Calculated properties

Calculations on orthorhombic Ta-Mo-Au compound Ta6Mo5Au (space group Immm) with DFT-r2SCAN yield a nearest neighbours (Ta–Mo) of 2.74 Å and a nearest neighbours (Ta–Au) of 2.85 Å.